* Cu on Ti's site in amorphous TiB2, mean over sites: PBEsol on r2SCAN geometries (remark: not checked against measurements; a learned potential made the glass; sites were chosen for an easy hop of the host's atom) jump barrier into an adjacent titanium vacancy 0.56 eV
* Ge on Ti's site in amorphous TiN, mean over sites: r2SCAN meta-GGA (remark: not checked against measurements; a learned potential made the glass; some hops don't start from their lowest state; sites were chosen for an easy hop of the host's atom) jump barrier into an adjacent titanium vacancy 0.84 eV
* Pt on Ti's site in amorphous TiN, mean over sites: RPBE on r2SCAN geometries (remark: not checked against measurements; a learned potential made the glass; sites were chosen for an easy hop of the host's atom) jump barrier into an adjacent titanium vacancy 0.47 eV